Computed values

compound & symmetry & system & functional & shortest H–P separation, defect charge +1 [angstrom] & shortest H–In separation, defect charge -1 [angstrom] \\
\hline
ordered InAs₀.₂₅P₀.₇₅ & P4̄3m & H at an interstitial site (Hᵢ), ordered alloy & DD-RSH-CAM & 1.43 & 2.14 \\